* InAs (indium arsenide), (110) thin film, ~11 Å thick: GGA-PBEsol unit-cell parameter a 4.312 Å, unit-cell parameter b 6.098 Å, mean nearest-neighbour distance 2.625 Å, separation of the outermost nuclei along the surface normal 9.108 Å
* TiPtSi2 in Pmn21: GGA-PBEsol unit-cell parameter a 4.021 Å, unit-cell parameter b 5.561 Å, c-axis lattice parameter 5.068 Å, crystallographic density D_x 8.764 g/cm^3, mean nearest-neighbour distance 2.542 Å, shortest interatomic distance 2.522 Å
* CuAu-ordered Ga0.5Al0.5As in P-4m2: DFT-LDA unit-cell parameter a 3.987 Å, c-axis lattice parameter 5.627 Å
* CNZr2 in R-3m: GGA-PBEsol unit-cell parameter a 3.266 Å, c-axis lattice parameter 31.93 Å, crystallographic density D_x 7.043 g/cm^3, mean nearest-neighbour distance 2.288 Å, shortest interatomic distance 2.280 Å